Computed values

1. Mg₄N₁₂P₆S (I4̄3m), N-site vacancy, Δμ at the growth limit of lowest defect ΔHf: r2SCAN with HSE06 band edges formation energy with Fermi level at valence band top (charge +3) -1.38 eV, formation energy with Fermi level at valence band top (charge +2) -0.63 eV, formation energy with Fermi level at valence band top (charge +1) -0.24 eV, formation energy with Fermi level at valence band top (charge 0) 2.90 eV, formation energy with Fermi level at valence band top (charge -1) 6.25 eV, formation energy with Fermi level at valence band top (charge -2) 12.49 eV